Formula & Symmetry & System & Method & Remark & Result \\
\hline
alpha-Al$_{2}$O$_{3}$ & - & Al-site Gd ($\mathrm{Gd_{Al}}$) & DFT-r2SCAN & - & net atomic charge of Gd from Bader analysis, defect charge state 0 2.13 e \\
anatase TiO$_{2}$ & I4$_{1}$/amd, no. 141 & Ti-site Gd ($\mathrm{Gd_{Ti}}$) & DFT-r2SCAN & this charge state isn't settled & net atomic charge of Gd from Bader analysis, defect charge state +3 2.23 e; net atomic charge of Gd from Bader analysis, defect charge state +2 2.21 e; net atomic charge of Gd from Bader analysis, defect charge state +1 2.21 e \\
cubic Y$_{2}$O$_{3}$ & - & Y-site Gd ($\mathrm{Gd_{Y}}$), on the 24d site with 6 O neighbours at a mean 2.28 Å & DFT-r2SCAN & this charge state isn't settled; may be far off, from a poor partition & net atomic charge of Gd from Bader analysis, defect charge state +2 2.12 e; net atomic charge of Gd from Bader analysis, defect charge state -1 2.04 e \\